r2SCAN gives the V_W–Hᵢ center in 2H-WSe₂ (2H polytype, at the measured lattice, charge -2, Cs but nearly C2v symmetry, local vibrational mode: the 3rd highest of 3, a bend or wag of H across its bonds to W and W) a fractional contribution of the defect's hydrogen atom to the kinetic energy of the mode of 0.99 and a vibration angle of the defect's H atom with respect to the c-axis of 0 °.
LAK on r2SCAN geometries predicts that an O atom (bonded to 3 In at 2.10 to 2.15 Å) in amorphous ternary oxide containing indium and zinc in a mole ratio of 2 to 1 (sample 5, generated by quenching, no defect introduced) (remark: such values missed their lab check; a learned potential made the glass) has a ¹⁷O quadrupolar coupling constant C_Q of 2.98 MHz.
r2SCAN gives CoAl in Pm3̄m, #221 (one-dimensional strain normal to (100), laterally clamped) (remark: run without spin, though a magnetic state lies lower at the highest stress; past the first instability in r2SCAN) a σ_true at 30% tensile strain of 35.9 GPa, a σ_true at 33% tensile strain of 36.9 GPa, a σ_true at 36% tensile strain of 37.9 GPa, a σ_true at 39% tensile strain of 38.7 GPa, a σ_true at 42% tensile strain of 39.5 GPa and a σ_true at 45% tensile strain of 40.3 GPa.
rev-vdW-DF2 gives the band of the umbrella of CH3 bonded to N (mixed with the antisymmetric deformation of CH3 bonded to Si; 2 modes per cell) at the reacting site after the step SiMe3(NMe2) → SiMe3* + NMe2* on bare GaAs(110) surface with no adsorbates (computational cell 1.4 nm² in area) (remark: the product may have lower forms) a harmonic band position averaged over modes with intensities as weights of 1391 cm-1.
r2SCAN gives the P_Si–Oᵢ center in β-Si₃N₄ (total spin moment of 0 μB in the +1 charge state and 1 μB in the 0 charge state, with a metastable structure in the +1 charge state) (remark: it has rearranged away from the named sites; the pair isn't bound at some charges; one charge would lose its carrier to a band; this method missed its lab check) a (1+/0) charge transition level above the VBM of -0.32 eV and a donor ionization energy (1+/0) of 5.31 eV.
r2SCAN gives tin in place of an nickel atom in amorphous Ni₅₅W₄₅ (average over sites) (remark: a learned potential made the glass) a Bader charge of Sn of 0.14 e, a volume enclosed by the zero-flux surfaces around Sn of 15.6 Å3, a Sn magnetic moment of 0 Bohr magnetons and a dNN of Sn of 2.44 Å.
HSE06 ΔSCF on r2SCAN geometries predicts that a Zn atom (neighbours O at 1.90, 1.92, 2.04 and 2.20 Å; nearest metal Zn at 2.90 Å; 3.39 Å from the defect) at an O vacancy (charge +2; the missing O was bonded to 1 In, 2 Ga and 1 Zn; nearest metals Ga at 2.1 Å, Ga at 2.3 Å, In at 2.7 Å, Ga at 3.0 Å and Zn at 3.0 Å) in amorphous In-Ga-Zn oxide (In:Ga:Zn = 2:1:1) (remark: not checked against measurements; a learned potential made the glass; includes a lasting rearrangement of the glass; without the cell's charged background, about 0.2 eV higher per unit of positive charge) has a Zn 2p binding energy relative to the average for zinc in the defect-free film of 0.41 eV.
RPBE ΔSCF on r2SCAN+rVV10 geometries predicts that an I atom (in I2Si; bonded to Si) of reacted SiI4 (split into I2Si (on Co and Si) and 2 × I (on Co and Si)) on bare CoSi2(111), ending in a Si-Co-Si trilayer (coverage 0.91 per nm²) (remark: its lab check passed, but had no case like this; other products may be lower) has an I 3d5/2 binding energy (referenced to the Fermi level, calibrated to one measured line) of 619.78 eV.
a mean-field microkinetic model on RPBE//rev-vdW-DF2 (worse than guessing on published processes) predicts that Mo growth on the Mo(110) surface by thermal ALD with HMoCp(CO)3/CH₃CH₂I/H₂ cycles (doses: 10 Pa for 2 s then 100 Pa for 10 s then 100 Pa for 10 s, with 5 s purges) (remark: this model missed its lab check; the model has no sink for the precursor's carbon, so any that stays limits growth; no growth of Mo, with solid C favoured; that may be false, as this functional puts deposition too far uphill) has a net GPC (Mo, 200 °C) of 0.035 atoms/nm².
RPBE//r2SCAN+rVV10 gives the etch step (*O)3SiF + HF(g) + H2O(g) → (*O)2SiF2 + *OH + H2O(g) (HF breaking the Si-O back bond, with H2O as the proton's relay) on α-cristobalite SiO2(101) with 4.9 NH2 per nm² (1.63 nm² cell) (remark: not checked against measurements; a better way to the gas may need less; the surface is metastable, as it has a lower form) a desorption energy of the gas-phase product of 0.18 eV.
HSE06 gives the As_N–Ca_Ga center in α-GaN (charge 0, spin 1/2, about C3v symmetry, nucleus: N with 4 Ga at 1.94 to 1.97 Å, 3.18 Å from the atom with the most spin, mean of 3 alike) a principal component of A(¹⁴N) with the smallest absolute value of 5.07 MHz, a ¹⁴N principal hyperfine coupling constant (middle by magnitude) of 5.14 MHz, a principal ¹⁴N hyperfine coupling constant of largest magnitude of 14.4 MHz and a core spin-polarisation contribution to the ¹⁴N Fermi contact term of -3.03 MHz.
r2SCAN on HSE06 geometries gives the Nb_Zr–Sr_Zr center in baddeleyite (ZrO₂) (charge 0, spin 1/2, about C1 symmetry, nucleus: Zr with 7 O at 2.03 to 2.25 Å, 3.12 Å from the atom with the most spin) (remark: this charge is never the stable one; the isotropic part is numerically unsure by about 3 MHz; the isotropic part lacks core polarization; in a test radical the isotropic part was over 25% off the all-electron value) an isotropic hyperfine parameter a for zirconium-91 of 4.41 MHz.
r2SCAN ΔSCF on r2SCAN+rVV10 geometries gives an N atom (bonded to 2 C and Si, and to Ru of the surface; one of 2 alike) of intact adsorbed SiH2(NMe2)2 on Ru(0001), with a quarter layer of O in hcp hollows (2×2) (coverage 0.99 per nm²) (remark: its lab check passed, but had no case like this; at best metastable, as a reacted form is lower; a bond of the surface opens) a N 1s binding energy (referenced to the Fermi level, calibrated to one measured line) of 398.01 eV.
collision theory for hard spheres 5 Å across predicts that vapor-phase GeH₂ insertion into a bond of GaF₃ producing Ga(GeH₂F)F₂ (remark: not checked against measurements; no saddle was found, and the real rate may be far lower; may be far slower at low pressure) has a decadic logarithm of an upper limit on the reaction rate constant in cm³ per molecule per second at 100 °C in the high-pressure limit of -9.5, a decadic logarithm of an upper limit on the reaction rate constant in cm³ per molecule per second at 200 °C in the high-pressure limit of -9.4, a decadic logarithm of an upper limit on the reaction rate constant in cm³ per molecule per second at 300 °C in the high-pressure limit of -9.4 and a decadic logarithm of an upper limit on the reaction rate constant in cm³ per molecule per second at 400 °C in the high-pressure limit of -9.4.
r2SCAN+rVV10 on rescaled rev-vdW-DF2 geometries predicts that one hydrogen atom incorporated on the titanium sublattice of TiSi at 0.4 Å below the Si/Ti-terminated (210) face (axes b < c < a, H sits at the side of the vacancy, whose formation is included) (remark: the same calculation in rev-vdW-DF2 missed its lab check on pure metals) has a substitution energy of H for Ti, H from gaseous ½ H₂, Ti returned to solid Ti of 2.17 eV and a segregation energy relative to the equivalent site 5.1 Å below the surface (negative if this site is favored) of -1.28 eV.
HSE06 predicts that the Hf_Ge–P_Ge center in quartz-type GeO₂ (charge 0, spin 1/2, about C1 symmetry, nucleus: O with 2 Ge at 1.73 to 1.77 Å, 1.77 Å from the atom with the most spin) (remark: this charge is never the stable one) has a ¹⁷O HFC principal value Aii (lowest in magnitude) of -93.0 MHz, a principal component of A(¹⁷O) with the second-largest magnitude of -93.3 MHz, a largest-magnitude principal value of the ¹⁷O hyperfine tensor of -131 MHz and an A_iso^core(¹⁷O) of 7.97 MHz.